DFT results

Cu2Al3 [P-3m1], O at a vacancy of Cu near Cu on Al's site, replacing one 2d Al atom by RPBE (remark: not checked against measurements) -> formation energy relative to that of interstitial O next to a vacancy of Al, vacancy on the 2d Al site -1.25 eV